First-principles data

| formula | symmetry | theory | magnetic moment per atom [μB per atom] |
|---|---|---|---|
| CoNiCu2 | Imm2 | r2SCAN | 0.57 |
| CrGeO2 | R-3m | r2SCAN | 0.74 |